formula; case; method; remark; result
indium zinc oxide (amorphous, 1 In per 5 Zn); "Zn atom (bonded to 4 O and 1 H; to 4 O without the defect; 1.78 Å from the defect) at an O vacancy with one H 2.7 Å away (charge -1; as H on metal; the missing O was bonded to 4 Zn; the metals nearest to the vacant site are Zn at 1.6 Å, Zn at 1.7 Å, Zn at 1.7 Å, Zn at 2.8 Å and Zn at 3.1 Å)"; HSE06 on r2SCAN geometries; "such values missed their lab check; a learned potential made the glass; metals trap two of the electrons, and in HSE06 such forms are almost never as stable as charge +1"; nuclear quadrupole coupling constant C_Q of ⁶⁷Zn 8.1 MHz
amorphous In-Ga-Zn-O (In:Ga:Zn = 2:1:3); "Zn atom (bonded to 5 O; 3.17 Å from the defect) at two interstitial H from a split H2 (charge 0; as one H on metal and a hydroxyl; the metals nearest to either H are Zn at 1.7 Å, Zn at 1.8 Å, Zn at 2.2 Å, In at 2.6 Å and In at 2.8 Å)"; HSE06 on r2SCAN geometries; "such values missed their lab check; a learned potential made the glass"; nuclear quadrupole coupling constant C_Q of ⁶⁷Zn -21.7 MHz
indium zinc oxide (amorphous, 1 In per 2 Zn); "Zn atom (bonded to 4 O; 2.40 Å from the defect) at interstitial H (charge -1; as a hydroxyl; nearest metals Zn at 2.2 Å, Zn at 2.4 Å, Zn at 2.5 Å, Zn at 2.5 Å and Zn at 2.6 Å)"; HSE06 on r2SCAN geometries; "such values missed their lab check; a learned potential made the glass; it may ionize in a larger cell; metals trap two of the electrons, and in HSE06 such forms are almost never as stable as charge +1; includes a lasting rearrangement of the glass"; nuclear quadrupole coupling constant C_Q of ⁶⁷Zn 25.0 MHz
amorphous Ga-Zn oxide (Ga:Zn = 1:1); Zn atom (bonded to 4 O at 1.92 to 2.13 Å), defect-free, quenched sample 5; r²SCAN; "such values missed their lab check; a learned potential made the glass; the sign means little, as η is near 1"; "nuclear quadrupole coupling constant C_Q of ⁶⁷Zn 13.4 MHz; asymmetry η_Q of the quadrupole coupling tensor 0.99"
gallium zinc oxide (amorphous, 1 Ga per 2 Zn); Zn atom (bonded to 4 O at 1.95 to 2.04 Å), defect-free, melt-quenched sample 7; r²SCAN; "such values missed their lab check; a learned potential made the glass"; "nuclear quadrupole coupling constant C_Q of ⁶⁷Zn 20.1 MHz; asymmetry η_Q of the quadrupole coupling tensor 0.42"
amorphous In-Ga-Zn-O (In:Ga:Zn = 1:3:6); "Zn atom (bonded to 4 O; 3.45 Å from the defect) at an O vacancy holding two H (charge 0; as two H on metals; the missing O was bonded to 3 In and 1 Zn; nearest metals Zn at 2.3 Å, In at 2.3 Å, In at 2.4 Å, In at 2.5 Å and In at 3.0 Å)"; LAK on r2SCAN geometries; "such values missed their lab check; a learned potential made the glass; the sign means little, as η is near 1"; nuclear quadrupole coupling constant C_Q of ⁶⁷Zn -19.4 MHz
indium zinc oxide (amorphous, 1 In per 1 Zn); "Zn atom (bonded to 4 O; 3.05 Å from the defect) at an O vacancy (charge +2; the missing O was bonded to 1 In and 3 Zn; nearest metals In at 1.9 Å, Zn at 2.2 Å, Zn at 2.6 Å, Zn at 3.0 Å and Zn at 3.3 Å)"; HSE06 on r2SCAN geometries; "such values missed their lab check; a learned potential made the glass; includes a lasting rearrangement of the glass"; nuclear quadrupole coupling constant C_Q of ⁶⁷Zn 50.5 MHz
amorphous Ga-Zn oxide (Ga:Zn = 1:5); "Zn atom (bonded to 4 O; 3.96 Å from the defect) at interstitial H (charge -1; as H on metal; nearest metals Zn at 1.7 Å, Zn at 1.7 Å, Zn at 2.2 Å, Zn at 2.8 Å and Zn at 3.4 Å)"; HSE06 on r2SCAN geometries; "such values missed their lab check; a learned potential made the glass; usually not the lowest form at this charge"; nuclear quadrupole coupling constant C_Q of ⁶⁷Zn -19.0 MHz
amorphous In-Ga-Zn-O (In:Ga:Zn = 2:1:2); "Zn atom (bonded to 4 O; 2.82 Å from the defect) at interstitial H (charge -1; as H on metal; nearest metals In at 1.8 Å, Zn at 1.9 Å, Ga at 2.7 Å, Zn at 2.8 Å and In at 3.6 Å)"; HSE06 on r2SCAN geometries; "such values missed their lab check; a learned potential made the glass; usually not the lowest form at this charge; includes a lasting rearrangement of the glass; the sign means little, as η is near 1"; nuclear quadrupole coupling constant C_Q of ⁶⁷Zn 22.2 MHz
amorphous Ga-Zn oxide (Ga:Zn = 2:1); "Zn atom (bonded to 4 O; to 5 O without the defect; 2.52 Å from the defect) at an O vacancy (charge 0; the missing O was bonded to 2 Ga and 2 Zn; nearest metals Ga at 1.6 Å, Ga at 1.8 Å, Zn at 2.5 Å, Zn at 2.6 Å and Zn at 2.8 Å)"; r²SCAN; "such values missed their lab check; a learned potential made the glass; the sign means little, as η is near 1"; "nuclear quadrupole coupling constant C_Q of ⁶⁷Zn 26.9 MHz; asymmetry η_Q of the quadrupole coupling tensor 0.99"
indium zinc oxide (amorphous, 1 In per 3 Zn); "Zn atom (neighbours O at 1.94, 1.96 and 2.10 Å; H at 1.57 Å; nearest metal Zn at 2.82 Å; 1.57 Å from the defect) at an O vacancy with one H 4.1 Å away (charge -1; as H on metal; the missing O was bonded to 1 In and 3 Zn; the metals nearest to the vacant site are In at 1.4 Å, Zn at 1.8 Å, Zn at 2.1 Å, Zn at 2.7 Å and Zn at 3.3 Å)"; r²SCAN; "such values missed their lab check; a learned potential made the glass; it may ionize in a larger cell; metals trap two of the electrons, and in HSE06 such forms are almost never as stable as charge +1; the sign means little, as η is near 1"; "nuclear quadrupole coupling constant C_Q of ⁶⁷Zn 26.1 MHz; asymmetry η_Q of the quadrupole coupling tensor 1"
amorphous In-Ga-Zn-O (In:Ga:Zn = 5:1:6); "Zn atom (bonded to 4 O; 3.15 Å from the defect) at an O vacancy holding one H (charge -1; as H on metal; the missing O was bonded to 3 In and 1 Zn; nearest metals Zn at 1.7 Å, In at 1.9 Å, In at 2.7 Å, Zn at 3.1 Å and In at 3.2 Å)"; LAK on r2SCAN geometries; "such values missed their lab check; a learned potential made the glass; metals trap two of the electrons, and in HSE06 such forms are almost never as stable as charge +1"; nuclear quadrupole coupling constant C_Q of ⁶⁷Zn -16.3 MHz